SiH3(NMe2) adsorbed on α-cristobalite SiO2(101) with 4.9 Si-CH3 per nm², coverage 0.61 per nm², intact by RPBE-D3//r²SCAN+rVV10 (remark: not checked against measurements) -> adsorption energy (negative if bound) -0.38 eV
scandium trialuminide (Al$_3$Sc) in Pm-3m, vacancy-assisted cobalt migration, on Al's site, paired with a vacancy of Al by DFT (r2SCAN) -> net atomic charge of Co from Bader analysis, lowest-energy state -1.03 e, m_Co, lowest-energy state 1.55 μ_B, relaxation volume in the lowest-energy state -5.8 Å^3, d$_{min}$(Co-Al) in the lowest-energy configuration 2.73 Å, d$_{min}$(Co-Sc) in the lowest-energy configuration 2.85 Å
indium(III) antimonide (InSb), ruthenium-on-indium substitution (Ru$_{\mathrm{In}}$), with the pure elements as reservoirs by r²SCAN+rVV10 with HSE06 band edges (remark: an unsure finite-size correction; not checked against measurements) -> formation energy ΔE$_f$ with the Fermi level at the center of the bandgap 2.14 eV, equilibrium charge state for a mid-gap Fermi level 1 e
H adatom on Si-terminated tetragonal MoSi$_2$(112) at an initial Mo coverage of 19.4 nm⁻², 1.24 nm² cell by rev-vdW-DF2 (remark: an adsorbed state may be short-lived) -> minimum adsorbate–surface H–Mo distance 1.98 Å